First-principles data

When antimony selenoiodide (SbSeI) [Pnma] is calculated with r²SCAN + spin-orbit coupling (remark: The undoped crystal's own electrons and holes change the coefficient by 10 μV/K or more up to 10¹⁸ per cm³ at 900 K, and the second set's often at heavier doping and lower temperature too. Those values hang on the gap, and on giving electrons and holes the same relaxation time. r2SCAN usually makes a gap too narrow. HSE06 gives these bands a gap of 1.81 eV), the intrinsic S$_{aa}$(900 K) is -205 μV K⁻¹, the intrinsic S$_{bb}$(900 K) is -572 μV K⁻¹ and the Seebeck tensor component S$_{cc}$ at 900 K without doping is -424 μV K⁻¹. We ran HSE06 + spin-orbit coupling on wurtzite indium arsenide [P6$_3$mc] and found that its intrinsic thermopower at 300 K is -536 μV K⁻¹, its intrinsic thermopower at 600 K is -273 μV K⁻¹ and its intrinsic thermopower at 900 K is -189 μV K⁻¹. When Bi2MgTe4 [R-3m] is calculated with HSE06 + spin-orbit coupling, the intrinsic thermopower at 300 K is -136 μV K⁻¹, the intrinsic thermopower at 600 K is -107 μV K⁻¹ and the intrinsic thermopower at 900 K is -85 μV K⁻¹. When AgScS$_2$ [P$\bar{3}$m1] is calculated with HSE06 + spin-orbit coupling, the intrinsic S$_{aa}$(900 K) is 26 μV K⁻¹ and the Seebeck tensor component S$_{cc}$ at 900 K without doping is 513 μV K⁻¹. When GeSbS [Pnna] is calculated with r²SCAN + spin-orbit coupling, the intrinsic S$_{aa}$(900 K) is -604 μV K⁻¹, the intrinsic S$_{bb}$(900 K) is -570 μV K⁻¹ and the Seebeck tensor component S$_{cc}$ at 900 K without doping is -696 μV K⁻¹. We ran r²SCAN + spin-orbit coupling on CaRh$_2$Ge$_2$ [I4/mmm] (remark: The undoped crystal's own electrons and holes change the coefficient by 10 μV/K or more up to 10²¹ per cm³ at 300 K, up to 10²¹ at 600 K and up to 10²¹ at 900 K, and the second set's often at heavier doping and lower temperature too. Those values hang on the overlap, and on giving electrons and holes the same relaxation time. HSE06 gives these bands no gap) and found that its intrinsic S$_{aa}$(300 K) is -2 μV K⁻¹, its intrinsic S$_{aa}$(600 K) is -3 μV K⁻¹, its intrinsic S$_{aa}$(900 K) is -3 μV K⁻¹, its Seebeck tensor component S$_{cc}$ at 300 K without doping is 2 μV K⁻¹, its Seebeck tensor component S$_{cc}$ at 600 K without doping is 4 μV K⁻¹ and its Seebeck tensor component S$_{cc}$ at 900 K without doping is 6 μV K⁻¹. We ran r²SCAN + spin-orbit coupling on BaAg$_2$GeTe$_3$S [P1] (remark: The undoped crystal's own electrons and holes change the coefficient by 10 μV/K or more up to 10¹⁹ per cm³ at 600 K and up to 10¹⁹ at 900 K, and the second set's often at heavier doping and lower temperature too. Those values, of which some even have their sign reversed, hang on the gap, and on giving electrons and holes the same relaxation time. r2SCAN usually makes a gap too narrow. HSE06 gives these bands a gap of 0.65 eV) and found that its intrinsic thermopower at 300 K is -40 μV K⁻¹, its intrinsic thermopower at 600 K is -25 μV K⁻¹ and its intrinsic thermopower at 900 K is -23 μV K⁻¹. When BaSrAg$_2$S$_2$F$_2$ [P4mm] is calculated with r²SCAN + spin-orbit coupling, the intrinsic thermopower at 900 K is -508 μV K⁻¹.